1. SnSSe, sheet, +1.6% in-plane biaxial strain: PET-MAD-S 1.6 (machine-learned potential) lowest zone-center optical phonon frequency (negative if imaginary) 131.7 1/cm
2. TaMo2N3 (tantalum molybdenum nitride) (No. 187): DFT (PBEsol) cell parameter a 2.855 Å, c-axis lattice parameter 17.10 Å, crystal density 11.41 g/cm^3, mean nearest-neighbor separation 2.172 Å, d_min(N–first shell) 2.155 Å, maximum first-shell N–neighbour separation r_max 2.210 Å
3. CaCu2Si2 (I4/mmm), at 4 GPa: DFT-LDA theoretical bandgap 0.00 eV
4. intermetallic Mn3CuZn4 (No. 229), biaxially strained by -1% in the (111) plane: DFT (PBE) (remark: doubtful) mean in-plane stress (negative in compression) -2.707 GPa